The (Ga(As) + S(As)) complex in zinc-blende GaAs (charge +1, spin 1, about Cs symmetry, nucleus: Ga with 1 Ga at 2.39 Å, 2 As at 2.47 Å and 1 S at 2.50 Å, 2.39 Å from the atom with the most spin) was studied in DD-PBE0 on HSE06 geometries (remark: the ground state is unsure; the isotropic part lacks core polarization), where its isotropic hf interaction constant a of ⁶⁹Ga equals -65.3 MHz and its axial hyperfine coupling constant b of ⁶⁹Ga (with A∥ = a + 2b) equals 1.89 MHz.

Within LAK with a full core hole on r2SCAN geometries, an O atom (neighbours Ga at 1.85 Å (which has 4 O), Zn at 1.97 Å (3 O), Zn at 2.06 Å (3 O), Zn at 2.09 Å (5 O); 2.75 Å from the defect) at an O vacancy (charge 0; the missing O was bonded to 1 Ga and 2 Zn; nearest metals Ga at 1.5 Å, Zn at 1.6 Å, Zn at 2.0 Å, Ga at 3.1 Å and Zn at 3.6 Å) in a-GaZnO (Ga:Zn = 1:2) (1 eV smearing, energy calibration from the experimental ZnO peak position) (remark: such values missed their lab check; a learned potential made the glass) is found to have an oxygen K-edge photoabsorption onset (defined by σ reaching 0.25 Mb) of 531.90 eV, an O K-edge XAS centroid (528–548 eV) of 538.69 eV, an energy of the 1st of 2 peaks in the oxygen K-edge X-ray absorption spectrum of 537.0 eV and a photon energy of O K-edge absorption peak 2 of 2 of 541.9 eV.

An O atom (neighbours In at 2.12 Å (which has 5 O), In at 2.13 Å (5 O), Ga at 2.20 Å (5 O), In at 2.38 Å (6 O); 2.22 Å from the defect) at an O vacancy (charge +2; the missing O was bonded to 4 In; nearest metals In at 2.2 Å, In at 2.3 Å, In at 2.3 Å, In at 2.5 Å and In at 3.6 Å) in a-InGaO (In:Ga = 2:1) was studied in LAK on r2SCAN geometries (remark: such values missed their lab check; a learned potential made the glass), where its ¹⁷O quadrupolar coupling constant C_Q equals -2.75 MHz and its asymmetry parameter η of the electric field gradient tensor equals 0.40.

Within RPBE, an O vacancy near the interface of amorphous HfO2 on amorphous SiO2 (model 2) (1.2 Å into the amorphous SiO2 from interface 1, total charge 0, reaction: Si-Si + HF → Si-F + H-Si) (remark: one path at one site in one model; an end point may not be fully relaxed; may include a change elsewhere in the stack; not checked against measurements) is found to have an E_TS − E(site⁰) − E(HF, gas) of 1.75 eV.

The band of the torsion of OH bonded to Ga (one mode per cell) at the reacting site before the step O-H* + Si(OEt)4 → O-Si(OEt)3* + EtOH on amorphous InGaZnO4 with 6.9 OH per nm² (1.2 nm² cell) was studied in r2SCAN+rVV10 (remark: not checked against measurements; one small patch, and a learned potential made the glass), where its infrared band strength per cell for out-of-plane polarisation equals 29 km/mol.

Within PBEsol on r2SCAN geometries, In on Ru's site in amorphous Ru50Ti50 (mean over sites) (remark: the same calculation in r2SCAN missed its lab check; a learned potential made the glass; some hops end in hardly any well; sites were chosen for an easy hop of the host's atom) is found to have a vacancy-hop activation energy relative to Ru self-diffusion (migration barrier difference minus binding energy) of -0.59 eV.

Within PBEsol ΔSCF on r2SCAN+rVV10 geometries, a Si atom (in H3NSi3; bonded to H and N, and to 2 Ta of the surface) of reacted trisilylamine (split into H3NSi3 (on Ta) and 6 × H (on Ta)) on clean Ta(110) (areal coverage of 0.81 per square nanometer) (remark: not checked against measurements; other products may be lower) is found to have a Si 2p3/2 CLS (reference: Si bonded to 3 H and N in SiH3(NSi2H6) gas, WF of the adsorbate-free surface added) of -2.63 eV.

Within r2SCAN+rVV10, rock salt Zn0.67Mg0.33O with Ga on 8.33% of the cation sites and compensating vacancies on 4.17% of the cation sites (stress-free, one quasi-random Zn26Mg16Ga4O48 cell) is found to have a cell volume normalized per cation site of 18.84 Å³.

Within rev-vdW-DF2//r2SCAN+rVV10, the reaction Zr* + 4 F* + 2 Hacac(g) → Zr vacancy + ZrF2(acac)2(g) + 2 HF(g) at a top Zr atom (originally bonded to 6 F; already out on the surface, 6.4 Å from its lattice site) on fluorinated monoclinic ZrO2(-111), with 18.0 F per nm² (in a rebuilt form of the surface, 1.33 nm² cell) (remark: r2SCAN+rVV10 missed its lab check on which materials etch; the last uptake includes an O atom's return to its site; the surface has many rebuilt forms, and lower ones may exist; the surface is metastable, as it has a lower form) is found to have an overall reaction energy per atom removed of 1.77 eV.

Au(i) in wurtzite GaN (charge 0, spin 1/2, about C1 symmetry, nucleus: N with 4 Ga at 1.93 to 1.98 Å, 3.08 Å from the atom with the most spin) was studied in PBEsol on HSE06 geometries, where its ¹⁴N isotropic hyperfine coupling constant equals 25.5 MHz, its dipolar hyperfine coupling T of ¹⁴N (A∥ = A_iso + 2T) equals 2.15 MHz and its Voronoi spin population of the atom equals 0.053 electrons.

the gas-phase proton-transfer reaction Sn(CH3)4 + CH3SH → Sn(CH3S)(CH3)3 + CH4 was studied in r2SCAN-D4//ωB97X-D3(BJ), where its reaction enthalpy ΔH_r (298 K) equals -87.6 kJ mol⁻¹.

Within r2SCAN, tungsten-doped anatase TiO2 (I41/amd), 6.25% Ti-site substitution, 1.8×10²¹ cm⁻³ (neutral dopants arranged periodically, fixed undoped r2SCAN cell, without spin-orbit interaction) (remark: the same calculation in HSE06 missed its lab check; the band is ill-defined at some k-points; the Fermi level is uncertain) is found to have an E_F relative to the VB edge of 3.331 eV.

Within LAK ΔSCF on r2SCAN geometries, a Ti atom (bonded to 1 C at 2.13 Å, 4 Al at 2.68 to 3.00 Å and 1 Hf at 3.19 Å; 2.9 Å from the defect's centre; in the electrode's outer plane) at F on O's site (2.7 Å into the monoclinic HfO2(001) from the electrode's outer plane) in a stack of monoclinic HfO2(001) film with Ti3AlC(001) top and bottom electrodes (remark: atoms' shifts narrowly missed their lab check; one small model of the interface; atoms move off their sites; the stack's own moments are left out) is found to have a Ti 2p3/2 BE (vs. E_F, calibrated to one measured line) of 454.31 eV and a ΔBE of Ti 2p (reference: mean line inside the electrode, defect absent) of 0.20 eV.

Within r2SCAN on r2SCAN+rVV10 geometries, a surface Zr atom (bonded to 6 O, and to Br of the adsorbate; 1.5 Å below the adsorbate-free surface's top heavy atom; one of 2 alike) beside the adsorbed product of the step O-H* + ZrBr4 → O-ZrBr3* + HBr on (-111)-oriented monoclinic ZrO2 after surface hydroxylation (4.5 × 10¹⁴ OH/cm² in bridging sites) (areal coverage of 0.75 per square nanometer) (remark: the product may have lower forms) is found to have an atoms-in-molecules (AIM) charge on Zr in the ground state of 2.63 e, a q_Bader(Zr) with the core hole (hole charge included) of 2.67 e and a difference between the highest and lowest initial-state Zr 3d5/2 shifts of like atoms of 0.28 eV.

The etch step (*Si)2(*SiH)Si(NH2) + HF(g) + H2O(g) → (*Si)(*SiH)SiF(NH2) + *SiH + H2O(g) (HF breaking the Si-Si back bond, with H2O as the proton's relay) on Si(100)-(2×1) surface with one NH2 and one H per dimer (all NH2 on the same side of the dimer row) (A_cell = 1.18 nm²) was studied in transition-state theory on r2SCAN+rVV10 (remark: this method missed its lab check on barriers), where its log10 of the rate constant in s⁻¹ for passage from the adsorbed state through the TS at 25 °C equals -19.0, its log10 of the rate constant in s⁻¹ for passage from the adsorbed state through the TS at 250 °C equals -5.3 and its log10 of the rate constant in s⁻¹ for passage from the adsorbed state through the TS at 600 °C equals 2.1.

Within HSE06, Re(Zn) in wurtzite ZnO (spin state with total moment 1 μB for defect charge +4 and 2 μB for defect charge +3) (remark: an unsure charge correction) is found to have a ΔQ (+4/+3) of 3.04 amu^½ Å and a largest shift in atomic position between the relaxed +4 and +3 charge states of 0.19 angstrom.

Within r2SCAN, an O vacancy (charge 0) in amorphous oxide with a metal composition of In:Ga:Zn = 4:1:1 (remark: not checked against measurements; a learned potential made the glass; with the core hole its sign may differ; some sites may ionize in a larger cell; some sites aren't minima in HSE06; some sites include a lasting rearrangement of the glass) is found to have a ΔBE(O 1s) (initial state, with defect minus without for the same atoms, mean over O at r ≤ 4 Å from the defect, 25-site average) of 0.07 eV, an initial-state ΔE_B(O 1s) (mean for the defect's O neighbors within 4 Å, referenced to the same atoms in the defect-free cell, lowest of 25 sites) of -0.04 eV, a maximum over 25 defect sites of the mean initial-state O 1s core-level binding-energy shift of O atoms within 4 Å of the defect, relative to the same atoms without the defect of 0.22 eV and an initial-state O 1s ΔBE scatter (1σ) among 25 sites, each averaged over O within 4 Å of the defect, relative to the same atoms without the defect of 0.06 eV.

Within HSE06 on r2SCAN geometries, an Ge atom inserted into amorphous SiOCN containing 11% H (total charge +2, E_F halfway between the band edges, sample mean over cells with the metal at each cell's lowest-energy site) (remark: not checked against measurements; the glass is a bond-switching model) is found to have an incorporation energy relative to an isolated Ge atom of -0.23 eV.

Within transition-state theory on PBEsol with r2SCAN+rVV10's prefactor, a single Hf adatom at a close-packed step of Cu(100) (remark: the same calculation in r2SCAN+rVV10 missed its lab check on barriers; the adatom is metastable, as it's lower once it enters or rearranges the surface) is found to have a per-path rate constant for hopping along the foot of the step at 25 °C of 2.2e+06 s⁻¹, a per-path rate constant for hopping along the foot of the step at 100 °C of 3.5e+07 s⁻¹, a per-path rate constant for hopping along the foot of the step at 250 °C of 7.9e+08 s⁻¹ and a per-path rate constant for hopping along the foot of the step at 400 °C of 4.5e+09 s⁻¹.

a shorted capacitor of polar (Pca21) Hf0.5Zr0.5O2 (001) between O-ended RuO2(100) electrodes (8 cation planes thick, ordered alloy, rutile RuO2 strained to fit the film, abrupt single-domain model, polarization counted from cubic fluorite, with 1 O removed for each outermost cation at its top interface, polarized away from the top interface) was studied in RPBE on r2SCAN+rVV10 geometries (remark: not checked against measurements; an electrode reconstructed; sensitive to spin; sensitive to spin in the reference capacitor; the reference film became distorted at an interface), where its shift in the top-electrode electron injection barrier, referenced to the stoichiometric interface equals -1.36 eV.

Within r2SCAN molecular dynamics, the recoil ejection of Mg from the surface of fluorinated MgO(111), with 13.1 bridging F per nm² (Mg launched straight out along the surface normal, 3×Mg-O + 3×Mg-F bonds, 0.96 Å under the highest atom, A = 0.91 nm², T = 0 K) (remark: not checked against measurements; it probably has to squeeze past another atom; from the kinematics of one elastic head-on hit from behind, so not a sputtering threshold) is found to have a He ion energy at which the maximum energy transfer equals the threshold recoil energy of 32.9 eV, a Ne ion energy at which the maximum energy transfer equals the threshold recoil energy of 16.1 eV, an Ar ion energy at which the maximum energy transfer equals the threshold recoil energy of 17.0 eV, a Kr ion energy at which the maximum energy transfer equals the threshold recoil energy of 22.9 eV, a Xe ion energy at which the maximum energy transfer equals the threshold recoil energy of 30.3 eV and a min. e-beam energy for threshold recoil of 154 keV.

A C atom (in C2H6N; bonded to 3 H and N; one of 2 alike) of reacted HfCp(NMe2)3 (split into C9H17HfN2 (on Ge) and C2H6N (on Si)) on p(2×2) asymmetric-dimer phase of clean Si0.5Ge0.5(100) (areal coverage of 0.82 per square nanometer) was studied in PBEsol ΔSCF on r2SCAN+rVV10 geometries (remark: its lab check passed, but had no case like this; one random arrangement of the alloy; other products may be lower), where its C 1s core-level binding energy (CLBE, from the surface's pre-adsorption vacuum level, aligned to one measured peak) equals 290.18 eV.

Within r2SCAN, a Zn atom (bonded to 4 O at 1.88 to 2.09 Å) in amorphous oxide with a metal composition of In:Ga:Zn = 5:1:6 (quenched sample no. 6, free of defects) (remark: such values missed their lab check; a learned potential made the glass) is found to have a nuclear quadrupole coupling constant C_Q of ⁶⁷Zn of -25.9 MHz and an asymmetry parameter η of the electric field gradient tensor of 0.28.

the reaction VCl4(g) + SiHCl3(g) → V(SiCl3)Cl3(g) + HCl(g) was studied in ωB97X-D3(BJ), where its entropy of reaction at 298 K and 1 bar equals -9.6 J/(mol K) and its ZPE correction to ΔH_rxn equals -7.2 kJ mol⁻¹.

V_Al near the Al0.5Ga0.5N/GaN(0001) interface, with the Al0.5Ga0.5N pseudomorphic (1.0-Å depth in Al0.5Ga0.5N relative to interface 2, where Al0.5Ga0.5N meets the (000-1) N-face of GaN, 4 bonds to N) was studied in HSE06 (remark: one site in one model; a metastable level; the defect moves or rebonds away from this site; not converged with the cell's size; this method missed its lab check; includes rebonding), where its position of the vertical +3 → +2 level above the top of the valence band of GaN equals 2.09 eV, its E_relax after vertical transition (+3 → +2) equals 1.11 eV, its position of the vertical +2 → +3 level above the top of the valence band of GaN equals -0.16 eV, its E_relax after vertical transition (+2 → +3) equals 1.14 eV and its ΔQ (+3/+2) equals 4.3 amu^½ Å.

The (Nb(Hf) + H(i)) complex in monoclinic HfO2 (M_tot = 1 μ_B at q = +1, M_tot = 0 μ_B at q = 0, metastable state at q = +1) was studied in HSE06 (remark: a lower electronic state was found; one vibration describes it poorly; such barriers missed their lab check, and real ones can be far lower), where its classical e⁻ capture barrier (CCD curve crossing, q_initial = +1) equals 0.03 eV and its activation barrier for capture of an electron at charge +1, Marcus model equals 0.02 eV.

Within r2SCAN, an O atom (bonded to 2 In, 1 Ga and 1 Zn; 3.60 Å from the defect) at an O vacancy holding one H (charge -1; as H on metal; the missing O was bonded to 2 In and 2 Ga; nearest metals Ga at 1.6 Å, Ga at 1.7 Å, In at 2.5 Å, In at 2.9 Å and In at 3.5 Å) in amorphous oxide with a metal composition of In:Ga:Zn = 3:2:1 (remark: not checked against measurements; a learned potential made the glass; metals trap two of the electrons, and in HSE06 such forms are almost never as stable as charge +1; includes a lasting rearrangement of the glass; without the cell's charged background, about 0.2 eV higher per unit of positive charge; with the core hole its sign may differ) is found to have an O 1s binding energy shift in the initial-state approximation, relative to the O mean in the pristine film of 0.67 eV and a defect-induced initial-state shift in the O 1s binding energy of the same atom of 0.21 eV.

A C atom (bonded to 3 H and C; one of 3 alike) of intact adsorbed tBuOH on clean Ir(111) (areal coverage of 0.98 per square nanometer) was studied in RPBE ΔSCF on r2SCAN+rVV10 geometries (remark: not checked against measurements), where its core-level C 1s binding-energy shift (relative to C bonded to 3 H and C in gaseous tBuOH, after adding the adsorbate-free surface's work function) equals -0.75 eV.

a single adsorbed Pt atom on Pt(111) with Cl coadsorbed at 0.25 ML was studied in r2SCAN+rVV10 (remark: not checked against measurements; the search for paths was incomplete; a lower route may have been missed; the adatom is metastable, as it's lower once it enters or rearranges the surface; it may sink or react before it hops; the slab's magnetism may be an artefact; the clean slab's structure differs between functionals; the added element's arrangement is assumed), where its adatom migration barrier for hopping in the most favourable direction equals 0.849 eV.

Within PBEsol + Landauer transport, P_Ni at the Σ7 (321)[-111] STGB in CsCl-type NiAl (1.09 solute atoms/nm²) (remark: the same calculation in r2SCAN missed its lab check on pure metals' clean boundaries; may not be converged) is found to have a change in specific resistance relative to the clean grain boundary of 0.199 fΩ m², a Sharvin-corrected specific resistance of 0.908 fΩ m², a mean probability of electron backscattering at the interface of 48.8 % and a Landauer G/A of 0.5369 ×10¹⁵ S/m².

the aqueous cleavage of the Ge-Ge bond of GeH3-GeH3 (a cluster model of germanium) by F⁻ with NH4⁺ (1 M pre-complexed etchant, +3 explicit H2O, direct reaction, no adduct formed) was studied in LC-ωPBE-D3(BJ)/SMD//B3LYP-D4 (remark: this method missed its lab check; ωB97M-V's barriers for Ge and SiGe are far above those from measured etch rates), where its free energy of activation ΔG_act (25 °C, max. rise from reactants or any prior minimum) equals 161.7 kJ mol⁻¹ and its log10 of the per-bond transition state theory rate in s⁻¹ at 25 °C with 1 M preformed etchant complex equals -15.5.

Within BEEF-vdW on rescaled rev-vdW-DF2 geometries, diffusion of subsurface O toward the Si-terminated tetragonal MoSi2(112) surface (O coverage 4.8 atoms/nm² (4 per cell), most weakly bound atom moving from its most stable subsurface site (depth ≤ 2.15 Å) to its most stable surface site, the rest staying adsorbed) (remark: not checked against measurements; a lower route may have been missed; not the effective barrier, as the route passes a lower minimum that would trap the atom) is found to have an E_TS − E_IS without zero-point energy of 0.27 eV.